Formula & Case & Theory & Remark & Initial-state Zn 1s binding-energy shift (relative to its element's mean in the defect-free film) [eV] & Initial-state Zn 1s binding-energy shift (relative to the same atom without the defect) [eV] \\
\hline
amorphous InGaZnO$_{4}$ & Zn atom (bonded to 3 O and 1 H; to 4 O without the defect; 1.86 Å from the defect) at an O vacancy holding one H (charge +1; as H on metal; the missing O was bonded to 1 In, 1 Ga and 1 Zn; nearest metals Ga at 2.0 Å, Zn at 2.0 Å, In at 2.5 Å, Zn at 3.2 Å and In at 3.4 Å) & DFT (r2SCAN) & not checked against measurements; a learned potential made the glass; without the cell's charged background, about 0.2 eV higher per unit of positive charge; with the core hole its sign may differ & 0.49 & 0.59 \\